* beta-Ga<sub>2</sub>O<sub>3</sub>, interstitial H atom paired with a C-on-O substitution, O site with Ga coordination number 3 and average bond distance 1.91 Å, supercell moment 1 μB for charge +2, 0 μB for charge +1, metastable atomic arrangement for charge +1: HISS (remark: it has rearranged away from the named sites; one charge is never the lowest (negative U); such values missed their lab check) relaxation energy in charge state +2, from the equilibrium geometry of charge state +1 1.71 eV, S<sub>HR</sub> in charge state +2, from the geometry of charge state +1 41, accepting-mode phonon energy ħΩ for charge state +2, along the +2/+1 configuration coordinate 38 meV, relaxation energy in charge state +1, from the equilibrium geometry of charge state +2 2.21 eV, S<sub>HR</sub> in charge state +1, from the geometry of charge state +2 45, accepting-mode phonon energy ħΩ for charge state +1, along the +2/+1 configuration coordinate 46 meV
* monoclinic HfO<sub>2</sub>, interstitial Li atom paired with a Sr-on-Hf substitution, total magnetic moment 0 μB for q = +1 and 1 μB for q = 0: HISS (remark: one charge is never the lowest (negative U); such values missed their lab check) relaxation energy in charge state 0, from the equilibrium geometry of charge state +1 4.59 eV
* beta-Si<sub>3</sub>N<sub>4</sub> (space group P6<sub>3</sub>/m), C-on-Si substitution, total magnetic moment 1 μB for q = -1 and 0 μB for q = -2: HISS (remark: one charge is never the lowest (negative U); such values missed their lab check) relaxation energy in charge state -1, from the equilibrium geometry of charge state -2 2.16 eV, S<sub>HR</sub> in charge state -1, from the geometry of charge state -2 37, accepting-mode phonon energy ħΩ for charge state -1, along the -1/-2 configuration coordinate 55 meV, relaxation energy in charge state -2, from the equilibrium geometry of charge state -1 1.76 eV, S<sub>HR</sub> in charge state -2, from the geometry of charge state -1 21, accepting-mode phonon energy ħΩ for charge state -2, along the -1/-2 configuration coordinate 81 meV
* C (space group Fd-3m), substitutional Cl, total magnetic moment 2 μB for q = +1 and 3 μB for q = 0: HISS (remark: the spin is unsure; such values missed their lab check) relaxation energy in charge state +1, from the equilibrium geometry of charge state 0 0.81 eV, S<sub>HR</sub> in charge state +1, from the geometry of charge state 0 13, accepting-mode phonon energy ħΩ for charge state +1, along the +1/0 configuration coordinate 64 meV, relaxation energy in charge state 0, from the equilibrium geometry of charge state +1 0.89 eV, S<sub>HR</sub> in charge state 0, from the geometry of charge state +1 13, accepting-mode phonon energy ħΩ for charge state 0, along the +1/0 configuration coordinate 67 meV